{"formula": "surface dissociation of SiH* to H* + Si* on Mo(110) precovered by silicon (14.3 atoms nm⁻²)", "case": "surface cell area 1.12 nm²", "xc": "rev-vdW-DF2", "remark": "this method missed its lab check on clean surfaces' barriers; the surface itself rearranges; the layer rearranges into a higher form than its reference, and a lower one may exist", "reverse barrier referenced to the products adsorbed separately [eV]": 0.59}
{"formula": "O3(ads) → O2(ads) + O(ads) on Rh(111) at an O precoverage of 9.9 nm⁻²", "case": "surface cell area 1.01 nm²", "xc": "RPBE//rev-vdW-DF2", "remark": "the layer rearranges into a higher form than its reference, and a lower one may exist; the saddle has no imaginary mode on a rigid slab; the search may have missed a lower arrangement of the layer", "reverse barrier referenced to the products adsorbed separately [eV]": 1.25}
{"formula": "the reaction SiI3* → SiI2* + I* on Co/Si-terminated CoSi(100) precovered with 7.7 O per nm²", "case": "1.17 nm² cell", "xc": "RPBE//rev-vdW-DF2", "remark": "the surface itself rearranges; the layer rearranges into a lower form than its reference; the layer rearranges into a higher form than its reference, and a lower one may exist; the layer has a lower arrangement that the search missed; the saddle has no imaginary mode on a rigid slab", "reverse barrier referenced to the products adsorbed separately [eV]": 0.00}
{"formula": "reaction Mo(N(CH3)2)4* → Mo(N(CH3)2)3* + N(CH3)2* on Si-terminated tetragonal MoSi2(112) precovered with 15.7 Si per nm²", "case": "surface cell area 1.65 nm²", "xc": "rev-vdW-DF2", "remark": "this method missed its lab check on clean surfaces' barriers; the surface itself rearranges; an adsorbed state may be short-lived; the layer rearranges into a lower form than its reference; the barrier may be too high, as the path starts above the reactants' lowest state; the search may have missed a lower arrangement of the layer; the layer is metastable", "reverse barrier referenced to the products adsorbed separately [eV]": 2.15}
{"formula": "the reaction SiH2I2* → SiHI2* + H* on Si-terminated CoSi2(111) precovered with 4.0 (Cp) per nm²", "case": "1.49 nm² cell", "xc": "r2SCAN+rVV10//rev-vdW-DF2", "remark": "the same calculation in rev-vdW-DF2 missed its lab check on clean surfaces' barriers; the layer rearranges into a higher form than its reference, and a lower one may exist", "reverse barrier referenced to the products adsorbed separately [eV]": 0.77}
{"formula": "reaction dmap* → CH3N(CH3)CH2C(CH3)O* + H* on Ni/Si-terminated NiSi(111) precovered with 10.4 O per nm²", "case": "1.16 nm² cell, dmap: 1-dimethylamino-2-propoxide", "xc": "RPBE//rev-vdW-DF2", "remark": "the surface itself rearranges; the layer rearranges into a lower form than its reference; the layer has a lower arrangement that the search missed; the search may have missed a lower arrangement of the layer; may include a further rebuilding of the surface", "reverse barrier referenced to the products adsorbed separately [eV]": 2.03}
{"formula": "the reaction SiH2Cl2* → SiHCl2* + H* on Si-terminated C54-TiSi2(111) precovered with 10.3 Cl per nm²", "case": "1.36 nm² cell", "xc": "rev-vdW-DF2", "remark": "this method missed its lab check on clean surfaces' barriers; the surface itself rearranges; the layer rearranges into a higher form than its reference, and a lower one may exist; an adsorbed state may be short-lived; the layer rearranges into a lower form than its reference; the layer has a lower arrangement that the search missed; counts from the reactant's rearranged layer; the top may be too high, as its layer is in a higher form than the reactant's; may include a further rebuilding of the surface", "reverse barrier referenced to the products adsorbed separately [eV]": 1.68}
{"formula": "elementary step Si2H6(ad) → SiH3SiH2(ad) + H(ad) on acac-modified Ru(0001) (ligand density 1.9 nm⁻²)", "case": "1.59 nm² cell, acac: acetylacetonate", "xc": "r2SCAN+rVV10//rev-vdW-DF2", "remark": "the same calculation in rev-vdW-DF2 missed its lab check on clean surfaces' barriers; an adsorbate has partly split; an adsorbed state may be short-lived", "reverse barrier referenced to the products adsorbed separately [eV]": 0.18}
{"formula": "the reaction HI* → H* + I* on Al-terminated θ-CuAl2(001) precovered with 13.7 O per nm²", "case": "1.46 nm² cell", "xc": "rev-vdW-DF2", "remark": "this method missed its lab check on clean surfaces' barriers; the surface itself rearranges; the layer rearranges into a lower form than its reference; the layer has a lower arrangement that the search missed; the barrier may be far too high, as the path may not begin at the reactant's lowest pose; the saddle has no imaginary mode on a rigid slab; counts from the reactant's rearranged layer; the top may be too high, as its layer is in a higher form than the reactant's; may include a further rebuilding of the surface; the saddle is mainly another motion than the bond's breaking", "reverse barrier referenced to the products adsorbed separately [eV]": 3.44}